1. SiO₂ (silica), silicon recoil atom, α-quartz structure, bonded to 4 O, 180-atom cell at 0 K, kicked along [-0.41 0.18 0.24 -1], 51° from pointing at a bonded neighbour, on a line that passes 1.2 Å from the O atom 1.1 Å ahead, one trajectory after a recoil of 32.6 eV: PBEsol on r2SCAN geometries (remark: not checked against measurements) stored energy E_stored of the displacement damage after structural relaxation 9.03 eV
2. monoclinic HfO2 in P21/c, F on O's site next to Si on Hf's site, charge 0, spin 1/2, on the O site with 3 Hf at a mean 2.08 Å, about C1 symmetry, nucleus: Hf with 7 O at 2.03 to 2.24 Å, 3.48 Å from the atom with the most spin: hybrid DFT (HSE06) net spin within the atom's Voronoi cell 0.006 electrons, atomic d spin population ρd (PAW sphere) 0.005 electrons